First-principles data

FrIn4Br5 [C2/m] by r2SCAN+rVV10 -> average Bader volume per Fr atom 44.6 Å³, average Bader volume per In atom 32.3 Å³, average Bader volume per Br atom 40.4 Å³
C7H6ClFN2S [P-1] by r2SCAN+rVV10 -> average Bader volume per C atom 9.5 Å³, average Bader volume per H atom 4.6 Å³, average Bader volume per N atom 14.9 Å³, average Bader volume per S atom 31.7 Å³, average Bader volume per Cl atom 29.6 Å³, average Bader volume per F atom 16.2 Å³
tetragonal V2CoIr9 [P4/mmm, no. 123] by r2SCAN -> average Bader volume per V atom 8.3 Å³, average Bader volume per Co atom 9.5 Å³, average Bader volume per Ir atom 15.4 Å³
orthorhombic ZrMnSi2 [Pbam, no. 55] by r2SCAN -> average Bader volume per Zr atom 13.6 Å³, average Bader volume per Mn atom 11.9 Å³, average Bader volume per Si atom 17.0 Å³
tetragonal Hf2MnPt [P4/mmm, no. 123] by r2SCAN -> average Bader volume per Hf atom 13.6 Å³, average Bader volume per Mn atom 17.1 Å³, average Bader volume per Pt atom 23.1 Å³
orthorhombic Rb2PtTeS [Imm2, no. 44] by r2SCAN+rVV10 -> average Bader volume per Rb atom 27.8 Å³, average Bader volume per Pt atom 26.6 Å³, average Bader volume per Te atom 38.8 Å³, average Bader volume per S atom 29.4 Å³
triclinic MgAuO2 [P-1, no. 2] by r2SCAN -> average Bader volume per Mg atom 5.0 Å³, average Bader volume per Au atom 18.7 Å³, average Bader volume per O atom 13.0 Å³
trigonal RbCu2NiCl8 [P-3, no. 147] by r2SCAN+U+rVV10 -> average Bader volume per Rb atom 26.3 Å³, average Bader volume per Cu atom 12.4 Å³, average Bader volume per Ni atom 9.7 Å³, average Bader volume per Cl atom 26.6 Å³